Crystal, Space group, Functional, Bulk modulus K [GPa]
AuBr (aurous bromide), No. 138, r2SCAN, 11
CoCr3RhO12, No. 2, r²SCAN+U, 30
Mg2Ti3N5, No. 166, r2SCAN, 231
Bi4Ta6Nb12O13, No. 123, r2SCAN, 151
CrTiO3, No. 161, r2SCAN, 224
Nb3W, Cmmm, r2SCAN, 200
MoO3 (molybdic anhydride), No. 26, r²SCAN+U, 34
RuIrBe2GaGe, P4mm, r2SCAN, 201
Mn2Ru4N, No. 164, r2SCAN, 237
Cu2Ti3O8, No. 12, r²SCAN+U, 143
Cr2RuO6, No. 136, r²SCAN+U, 236
BeB2O4, No. 148, r2SCAN, 267